{"compound": "rhombohedral ordered Sc0.6In0.4N", "space_group": "R-3m", "method": "DFT-PBE", "me* [m_e]": 0.63}
{"compound": "monoclinic KSbS2", "space_group": "C2/c", "system": "shear strain of +1.12% between the [001] and [010] directions", "method": "DFT-PBEsol", "me* [m_e]": 0.44}